Simulation summary

With PBEsol ΔSCF on r2SCAN+rVV10 geometries, we obtain for a C atom (bonded to H and 2 C, and to 2 Co of the surface) of intact adsorbed MgCp2 on bare Co(0001) surface (coverage = 1.19/nm2) (remark: not checked against measurements; partly dissociated, with a bond stretched by over 18%; at best metastable, as a reacted form is lower) a core-level C 1s binding-energy shift (relative to C bonded to H, 2 C and Mg in gaseous MgCp2, after adding the adsorbate-free surface's work function) of -0.26 eV.
With r2SCAN+rVV10, we obtain for α-quartz SiO2(10-10) with 7.6 vicinal silanols per nm², after adsorbing 4.6 HCl per nm² (1.31 nm² cell) (remark: from a provisional projection) a bond-averaged Cl-H ICOHP for added Cl atoms with H coordination number 1 of -7.45 eV and a mean ICOBI per Cl–H bond, added Cl with 1 H neighbors of 0.81.
Calculations on the O–Si complex (O_N–Si_B) in h-BN (at the measured lattice, charge +1, spin 1/2, about Cs symmetry, nucleus: O with 2 B at 1.47 Å and 1 Si at 1.75 Å, part of the defect, 1.75 Å from the atom with the most spin) with r2SCAN on HSE06 geometries (remark: in a test radical the isotropic part was over 25% off the all-electron value) yield a ¹⁷O A_iso of -77.6 MHz and an A_dip(¹⁷O) (A∥ = A_iso + 2A_dip) of -10.4 MHz.
Calculations on the gas-phase reaction Ru(chd)(CO)2 + Si(OH)2(OSiH3)2 → RuH(OSi(OH)(OSiH3)2)(chd)(CO)2 (second reactant: a molecular model of a geminal silanol; surface modeled: silica; chd: 1,3-cyclohexadiene) with PBE0-D3(BJ)//ωB97X-D3(BJ) (remark: not checked against measurements; the new group bends back onto the metal, which a surface may not allow) yield a 298 K reaction enthalpy of -43.2 kJ/mol.
Calculations on a C atom (in C4H9S; bonded to 2 H and 2 C; 2.7 Å above the adsorbate-free surface's top heavy atom) of reacted BuSH (split into C4H9S (on Zr) and H (on O)) on pristine monoclinic ZrO₂(1̄11) (coverage = 0.75/nm2) with r2SCAN ΔSCF on r2SCAN+rVV10 geometries (remark: not checked against measurements; other products may be lower) yield a core-level C 1s binding-energy shift (relative to C bonded to 2 H and 2 C in gaseous BuSH, 1.52 and 1.53 Å from its heavy neighbours) of -0.99 eV, an initial-state part of the C 1s shift (relative to C bonded to 2 H and 2 C in gaseous BuSH, 1.52 and 1.53 Å from its heavy neighbours) of 0.11 eV and a final-state (screening) part of the C 1s shift (relative to C bonded to 2 H and 2 C in gaseous BuSH, 1.52 and 1.53 Å from its heavy neighbours) of -1.10 eV.
Calculations on the gas-phase insertion RuCl2(CO)3 + SiCl2 → Ru(SiCl3)Cl(CO)3 with PW6B95-D3(BJ)//ωB97X-D3(BJ) (ωB97X-V for some structures) (remark: the same calculation in ωB97M-V missed its lab check on activation energies) yield a TS enthalpy at 298 K relative to separated reactants (singlet pathway, step 2 of 2) of -214.8 kJ/mol.
With DFT-PBEsol, we obtain for polar orthorhombic (Pca21) ZrO₂ with Ce on 6.25% of the cation sites ((001) film biaxially strained by +2%, one Zr₃₀Ce₂O₆₄ SQS, P reversal in 32 f.u., lowest path found, path unconstrained) (remark: not checked against measurements; the path passes a structure below both polar states) a polarization switching barrier of 14.4 meV per formula unit.
With binary-encounter-Bethe (BEB) theory on G0W0 levels//ωB97X-D3(BJ), we obtain for gaseous SeO2Br (name: bromodioxoselenium) (remark: not checked against measurements) an electron kinetic energy at the ionisation cross-section peak (E_peak) of 78 eV.
With RPBE, we obtain for tungsten cluster (n = 3) on a bare RuAl(110) substrate (adsorption only, no surface reaction) (remark: the same calculation in r2SCAN+rVV10 missed its lab check) an energy change on going from the flat-lying to the heaped or upright form of 2.12 eV.
With DD-PBE0 on HSE06 geometries, we obtain for a substitutional Hg impurity at the Al site (Hg_Al) in wurtzite AlN (0 charge state, S = 1/2, near-C3v symmetry) an integrated spin density summed over all Al sites of 0.00 electrons, an integrated spin density summed over all Hg sites of 0.10 electrons and an integrated spin density summed over all N sites of 0.90 electrons.
Calculations on an O atom (bonded to 1 In, 1 Ga and 2 Zn; 3.38 Å from the defect) at an O vacancy holding one H (charge -1; as H on metal; the missing O was bonded to 4 Zn; nearest metals Zn at 1.8 Å, Zn at 1.9 Å, Zn at 2.1 Å, Zn at 2.1 Å and Ga at 3.5 Å) in amorphous In-Ga-Zn oxide (In:Ga:Zn = 5:1:6) with DFT-r2SCAN (remark: such values missed their lab check; a learned potential made the glass; it may ionize in a larger cell; metals trap two of the electrons, and in HSE06 such forms are almost never as stable as charge +1) yield a ¹⁷O quadrupole coupling constant (C_Q) of -1.44 MHz and a quadrupolar asymmetry of 0.71.
With RPBE, we obtain for a single Mn adatom on Rh(111) under 3% of biaxial tension (remark: not checked against measurements) a hopping diffusion barrier E_hop along the lowest-barrier direction of 0.132 eV.
With HSE06-D3(BJ)//r2SCAN+rVV10, we obtain for the etch step PF3(g) → F (on 2 Hf) + PF2 (on 1 Hf and 1 O), with the surface's Hf-O parted (PF3 breaking its P-F bond) on bare (001) surface of monoclinic HfO₂ (periodic surface cell, 1.06 nm² in area) (remark: not checked against measurements; the surface is metastable, as it has a lower form) a forward activation barrier starting from the adsorbed reactant of 0.05 eV, a TS energy relative to separated reactants of -0.71 eV, an energy barrier for the back reaction of 2.51 eV and an E_a,overall (largest rise from any state to a later one) of 0.05 eV.
Calculations on an O vacancy near the interface of amorphous SiO2 on monolayer MoS2 (2.5 Å into the amorphous SiO2 from interface 1, total charge 0, reaction: Si-Si + HCl → Si-Cl + H-Si) with HISS (remark: one path at one site in one model; not checked against measurements) yield an initial-state energy relative to the isolated neutral site and gas-phase HCl of -0.21 eV, a TS energy referenced to the separated reactants, neutral site and gas-phase HCl of 0.83 eV and a final-state energy relative to the isolated neutral site and gas-phase HCl of -2.40 eV.
With DFT-HSE06, we obtain for a substitutional Co impurity at the Si site (Co_Si) in sinoite (Si₂N₂O) (charge 0, spin 5/2, about C1 symmetry, nucleus: Si with 1 O at 1.60 Å and 3 N at 1.72 to 1.73 Å, 3.21 Å from the atom with the most spin) (remark: the isotropic part lacks core polarization) an isotropic HFCC of ²⁹Si of -3.30 MHz and an axial component b of the ²⁹Si hyperfine tensor (A∥ = a + 2b) of -0.89 MHz.
With r2SCAN+rVV10, we obtain for a single Bi adatom on bare NiSi(010), in the setting Pnma, whose b is the shortest axis (remark: this method missed its lab check on barriers; the thin slab distorts; the surface is metastable, as it has a lower form) a hopping diffusion barrier along the second easiest direction of 0.671 eV.
Calculations on the reaction AsH2C(CH3)3(g) → AsHC(CH3)3* + H* (dissociative adsorption; AsHC(CH3)3 goes to the Ga atom and H to the P atom) at two bonded surface atoms (bare Ga and bare P) on clean GaP(110) (1.25 nm² cell) with r2SCAN+rVV10 (remark: this method missed its lab check on barriers) yield an E(TS) − E(adsorbed reactants) of 1.08 eV, an E_TS relative to the separated reactants of -0.01 eV and a backward energy barrier of 1.12 eV.
Calculations on the reaction Si-Si + HCl → Si-Cl + H-Si of one molecule with one Si-Si bond in glassy SiO_x at x = 1.5 (Si₄₄O₆₆ structural model) (TS, typical 2.33 Å Si–Si bond with attacked Si (3 O, 1 Si) and leaving Si (1 O, 3 Si, angles to the bond 104°, 108°, 114°)) with r2SCAN+rVV10 (remark: the glass is a bond-switching model; other bonds change too) yield an imaginary frequency (rest of the glass fixed) of 600 cm⁻¹, an interatomic distance between the attacked and leaving silicon atoms of 2.67 Å, a r(Si_attacked–Cl_molecule) of 2.82 Å, a distance between the attacking molecule's chlorine and the transferring hydrogen of 1.80 Å and a distance d(Si–H) between the leaving and transferred atoms of 1.69 Å.
With DFT-HSE06, we obtain for an N dangling bond (backed by two Si) near the interface of Si3N4 on GaN(1-100) (in the amorphous Si₃N₄, 1.5 Å away from interface 1) (remark: one site in one model; this method missed its lab check) an effective correlation energy U for defect charge q = 0 of 0.68 eV.
With harmonic transition-state theory on optB88-vdW//rev-vdW-DF2, we obtain for the dissociation of adsorbed CH₃CH₂I into adsorbed C₂H₅ and I on Ir(111) with 1.9 preadsorbed Cp ligands per nm² (slab area 1.61 × 10⁻¹⁴ cm² per cell) (remark: the same calculation in rev-vdW-DF2 missed its lab check on clean surfaces' barriers; the layer has a lower arrangement that the search missed; further bonds break past the saddle) a log10 k_fwd (s⁻¹) at 200 °C of 10.0, a log10 k_fwd (s⁻¹) at 300 °C of 10.5, a log10 k_fwd (s⁻¹) at 400 °C of 10.9 and a log10 of the reverse reaction rate per site in s⁻¹ at unit coverages and 300 °C of -0.5.
With r2SCAN + one-dimensional multiphonon theory with HSE06 coupling, we obtain for the Si–vacancy complex (Si_Ga–V_Ga) in wurtzite GaN in P6₃mc, #186 (total magnetization (μB): 2 for q = 0, 1 for q = -1) (remark: the spin is unsure; other routes probably dominate; such values missed their lab check badly, and real capture can be far faster) a σ_p (direct multiphonon, 300 K, q = -1) of 1.2e-16 cm².
Calculations on the reaction GeH3SiH3(g) → GeH3* + SiH3* (dissociative adsorption) at the two atoms of one dimer (bare Ge and bare Ge) on otherwise H-covered Ge(001)-2×1 (2.56 nm² cell) with r2SCAN+rVV10 yield a ZPE shift of the forward reaction barrier, from the adsorbed state of 0.01 eV, a zero-point correction to E_TS, with the separated reactants as the zero of energy of 0.03 eV, a zero-point energy correction to the adsorption energy before reaction of 0.02 eV and a zero-point vibrational contribution to the energy of reaction, with the separated reactants as the zero of energy and the product as the final state of 0.03 eV.
Calculations on Hf at the Σ17 (530)[001] symmetric tilt grain boundary in bcc Mo (substituting for Mo 3.0 Å from the boundary plane, one solute atom per 0.87 nm²) with DFT-r2SCAN (remark: this method missed its lab check) yield a dopant or impurity segregation energy, bulk Mo substitutional site as zero (negative if trapped) of -0.18 eV.
Calculations on the P interstitial (Pᵢ) in cubic TaC in Fm3̄m, #225 (most stable, P replaces an C atom and kicks it out, 1 C around P, host C displaced off lattice sites) with DFT-r2SCAN yield a Bader charge on P of -0.72 e and a P Bader volume of 13.8 Å^3.
With optB86b-vdW on r2SCAN geometries, we obtain for vacancy-mediated migration of Si in hexagonal TaB₂ in P6/mmm, #191 (Ta-site substitutional–vacancy pair, vacancy also on the Ta site) (remark: not checked against measurements; an upper bound; activation energies built on it missed their lab check) a migration barrier within the (001) plane of 4.44 eV, an upper bound on the migration barrier for three-dimensional diffusion of 6.92 eV and a peak energy of the highest impurity–vacancy exchange step, measured from the most strongly bound impurity–vacancy pair of 0.86 eV.
With optB88-vdW//rev-vdW-DF2, we obtain for the reaction CoCp(CO)2(g) + 2 SiH3N(CH3)2(g) → CoSi2(s) + CpH(g) + 2 HN(CH3)2(g) + 2 CO(g) + 3/2 H2(g) (remark: this method missed its lab check, putting depositions too far uphill) an electronic reaction energy ΔE_r of 0.81 eV, a ΔG_rxn (200 °C, each gas at 1 bar) of -1.27 eV, a ΔG_rxn (300 °C, each gas at 1 bar) of -1.70 eV and a ΔG_rxn (400 °C, each gas at 1 bar) of -2.13 eV.
With ωB97X-D3(BJ), we obtain for the reactant complex of the gas-phase ligand exchange Ti(CH3)2Cp2 + AlCl3 → Ti(CH3)2CpCl + AlCpCl2 (singlet) an Al-C bond distance (bond that forms during the reaction) of 4.30 Å and a Mayer bond order of the new Al–C bond made by the reaction of 0.00.
Calculations on a substitutional Al impurity at the Zn site (Al_Zn) in sphalerite ZnTe (charge state +1, free-carrier scattering neglected, defect concentration 1 × 10²⁰ cm⁻³) with PBEsol (partly with r2SCAN force constants) + T-matrix and Boltzmann transport (remark: the same calculation in r2SCAN missed its lab check on dopants that give free carriers) yield a LTC at 300 K with the defect modelled solely by its mass difference ΔM of 20.6 W/(m K).
Calculations on silicon-doped zinc blende ZnO, 4.17% of cation sites, with vacancy compensation on 4.17% of cation sites (no applied stress, one SQS realization with cell contents Zn₄₄Si₂O₄₈) with r2SCAN+rVV10 yield a volume per cation site of 23.14 Å^3.
With DFT-HSE06, we obtain for a substitutional Sb impurity at the Y site (Sb_Y) in bixbyite Y₂O₃ (yttrium site having 6 oxygen neighbours, mean distance 2.28 Å, excess of spin-up over spin-down worth 0 μB at charge 0 and 1 μB at charge -1, charge 0 relaxed to a metastable form) (remark: one charge is never the lowest (negative U)) a (0/−) level relative to the valence band maximum of 4.57 eV and a (0/−) level's depth below the conduction band minimum of 1.09 eV.
With RPBE//rev-vdW-DF2, we obtain for the reaction Al(CH3)3* → Al(CH3)2* + CH3* on Al-terminated Al3Ta(110) precovered with 17.2 Al per nm² (1.4 nm² cell) (remark: this method puts whole depositions too far uphill; the surface itself rearranges) a surface reaction energy ΔE, each adsorbate in its own cell of -0.05 eV.
Calculations on Si-C bond cleavage of the Si(OH)₃-CH₂F cluster by molecular HF in aqueous solution (pristine or plasma-exposed low-k film model) (3 additional explicit water molecules, 1 M etchant, associative mechanism) with ωB97M-V/SMD//B3LYP-D4 (remark: this method missed its lab check) yield a ΔE_elec of the reactant complex vs. separated reactants of -36.8 kJ/mol, an electronic energy of the first transition state (Si–F bond formation with hydrogen transfer) with respect to the isolated reactants of -3.4 kJ/mol, an E_el(adduct intermediate) − E_el(separated reactants) of -39.7 kJ/mol, an electronic energy of TS2 (Si-C bond cleavage and H transfer) relative to the separated reactants of 88.9 kJ/mol and an electronic energy of the post-reaction complex with respect to the separated reactants of -166.6 kJ/mol.